Calculated properties

Be on Si's site next to Ti on Si's site in 4H-SiC (P63mc) (4H polytype, charge 0, spin 1, on the hexagonal site of Si and the quasi-cubic site of Si, about Cs symmetry, nucleus: Be with 4 C at 1.79 to 2.05 Å, part of the defect, 2.04 Å from the atom with the most spin) was studied in HSE06, where its ⁹Be hyperfine tensor principal value of least absolute size equals 4.11 MHz, its ⁹Be hyperfine tensor principal value intermediate in absolute size equals 4.86 MHz and its ⁹Be hyperfine tensor principal value of greatest absolute size equals 6.75 MHz.